DFT results

When the aqueous-phase reaction between Si(CH3)3(OCH2CH3) and H2O forming CH3CH2OH and Si(OH)(CH3)3 (solutes in molecular (undissociated) form, 1 M in pure water, implicit solvation only) is calculated with ωB97M-V/SMD//B3LYP-D4 (remark: checked against only a few measurements), the free energy of reaction ΔGr (T = 25 °C) is -8.8 kJ mol⁻¹ and the Eel(products) − Eel(reactants) is 4.7 kJ mol⁻¹. We ran r2SCAN on bcc Mo symmetric tilt Σ9 (221)/[1-10] GB with O solute (areal solute density 1/0.89 nm⁻²) (remark: not checked against measurements) and found that its segregation energy to the free surface from an interstitial site in bulk molybdenum, solute left where cleavage leaves it (negative if bound) is -3.80 eV. We ran r2SCAN on r2SCAN+rVV10 geometries on a C atom (in C2H8NOSi; bonded to 3 H and N; one of 2 alike) of the adsorbed product of the step O-SiH(NMe2)2* + H2O → O-SiH(NMe2)(OH)* + HNMe2 (earlier: SiH(NMe2)3 binds at O-H and loses NMe2 as HNMe2) on am-SiO2 with a surface OH concentration of 4.1 per nm² (surface concentration Γ = 0.69 nm⁻²) (remark: one small patch, and a learned potential made the glass; the surface is metastable, as it has a lower form; the product may have lower forms) and found that its Bader effective charge of carbon in the ground state is 0.51 e, its net Bader charge of the core-ionized carbon atom, core-hole charge included is -0.73 e and its change in adsorbate Bader electron population from the ground state to the core-hole state (overestimates electron transfer) is 0.05. We ran r2SCAN-D4//ωB97X-D3(BJ) on the gas-phase dissociation EtOH → CH2CH2OH + H (parent molecule: ethanol) (remark: not checked against measurements) and found that its D_0 is 4.09 eV. When SiH4* dissociation to SiH3* and H* on the Ni/Si-terminated NiSi(111) surface with 2.6 preadsorbed Si atoms per nm² (1.16 nm² surface supercell) is calculated with RPBE//rev-vdW-DF2 (remark: the clean surface's value is doubtful; it binds differently on the clean surface), the change in transition-state energy from the clean surface, with both energies relative to the gas is 0.25 eV. When pyridine adsorbed on amorphous Si3N4 with 4.3 NH2 and 4.3 NH per nm² (associative (non-dissociative) adsorption at 0.86 nm⁻²) is calculated with r2SCAN+rVV10 (remark: one small patch, and a learned potential made the glass; the surface is metastable, as it has a lower form), the sum of the net atomic Bader charges over the adsorbate is 0.00 e and the vacuum-level change caused by the adsorbate is -0.54 eV. When an interstitial H2 molecule in amorphous In-Zn oxide (In:Zn = 1:2) (mean over sites beside voids) is calculated with HSE06 (remark: a learned potential made the glass; not checked against measurements), the lowest reaction barrier for forming a metal–hydrogen bond and a hydroxyl from H2 in a single step at charge 0 is 0.40 eV and the lowest single-hop diffusion barrier for H2 (q = 0) is 1.12 eV. We ran r2SCAN on r2SCAN+rVV10 geometries on a surface O atom (bonded to 3 Hf, and to Hf of the adsorbate; 1.3 Å below the adsorbate-free surface's top heavy atom) beside intact adsorbed Hf(OMe)4 on hydroxyl-covered monoclinic HfO2(-111) with OH densities of 2.3 nm⁻² (terminal) and 2.3 nm⁻² (bridging) (surface concentration Γ = 0.76 nm⁻²) (remark: a bond of the surface opens) and found that its Bader effective charge of oxygen in the ground state is -1.35 e and its net Bader charge of the core-ionized oxygen atom, core-hole charge included is -0.82 e.